Computed values

[hybrid DFT (HSE06)] Sc2ZrZn (#123), (110) slab, 9.0 Å thick film (remark: doubtful: it includes the strain energy of another functional's geometry): γ_surf = 1.28 J m-2